First-principles data

| formula | symmetry | functional | mean distance between the tungsten site and the 4 closest atoms [Å] |
|---|---|---|---|
| LuO4W | #15 | r2SCAN meta-GGA | 1.916 |